First-principles data

Formula, Symmetry, System, Theory, Electron affinity [eV]
trigonal Cs2LiCrBr6, P-3m1, "(10-10) surface plane, film 19.3 angstroms in thickness", PBEsol, 3.61